With r2SCAN meta-GGA, we obtain for an ordered substitutional alloy with Cd occupying 1/8 of the Al sites in AlN in P6_3mc (wurtzite-type, uncharged Al7CdN8 cell in space group P3m1, under pure shear stress along [-12-10] on (10-10), remaining stresses relaxed) an interatomic distance of the most elongated Al-N neighbor pair at 17.5% applied shear strain of 1.973 Å, an interatomic distance of the most elongated Al-N neighbor pair at 21% applied shear strain of 1.985 Å, an interatomic distance of the most elongated Al-N neighbor pair at 24.5% applied shear strain of 1.998 Å, an interatomic distance of the most elongated Al-N neighbor pair at 26.2% applied shear strain of 2.006 Å and an interatomic distance of the most elongated Al-N neighbor pair at 28% applied shear strain of 2.018 Å.